- MAX-phase GaNTi2, (10-11) face: r²SCAN surface energy per unit area 2.01 J m⁻²
- intermetallic LuHfPt2Sn2 (space group I-42d, tetragonal): r2SCAN, with independent particles thin-film extinction coefficient (k) at λ = 193 nm 2.37, refractive index n of the film at 193 nm 1.94, thickness for OD 3 at 193 nm 44 nm
- ZnBeGe2N4 (space group I-4): r²SCAN clamped-ion dielectric permittivity ε(∞) 5.29, lowest zone-centre optical mode frequency 202 cm^-1, maximum zone-center phonon frequency with LO-TO splitting 863 cm^-1, average polar-mode frequency ⟨ω⟩ 553 cm^-1
- intermetallic LiZrPdIn (space group F-43m, cubic): HSE net magnetization 0.00 Bohr magnetons per atom
- intermetallic NbRu3RhGa3 (space group R-3m, rhombohedral), spin-orbit: if heavy: phonons alone in r2SCAN, at 300 K resistivity due to phonon scattering at 300 K, calculated with the r2SCAN functional and any correction for spin-orbit interaction 11.75 μΩ-cm, r2SCAN electron mean free path at 300 K, including any spin-orbit correction 14.2 nm
- ZnNi(BO3)2 (space group R-3), (10-14) surface, no spin: r2SCAN+U ionization energy 7.68 eV
- RaPtH3 (radium platinum hydride) (space group C2/c, monoclinic): r2SCAN+rVV10 incompressibility 41 GPa
- FeSbO4 (space group I41md): r2SCAN+U net magnetization 0.00 Bohr magnetons per atom